[r²SCAN+rVV10] H-terminated Ge(100)-(2×1) (one H per dimer atom), gain peak (mostly the umbrella of CH3 bonded to Si) in the infrared difference spectrum (after less before, reacting groups only, field normal to the surface, 20 cm-1 line width) of the step Ge-H* + SiMe3(NMe2) → Ge-SiMe3* + HNMe2, computational cell 1.3 nm² in area (remark: not checked against measurements; the product may have lower forms): IR intensity increase ΔI per cell, as one line of the same peak height = 4.8 km/mol
[r²SCAN+rVV10] otherwise hydrogen-saturated 2×1 silicon (001) surface, gain peak (mostly the symmetric Si-H stretch of SiH3 bonded to Ge) in the infrared difference spectrum (after less before, reacting groups only, field normal to the surface, 20 cm-1 line width) of the step SiH3Cl(g) → SiH3* + Cl* (at neighbouring atoms of two dimers in one row (bare Ge and bare Ge)), computational cell 2.4 nm² in area (remark: not checked against measurements; the product may have lower forms): IR intensity increase ΔI per cell, as one line of the same peak height = 20 km/mol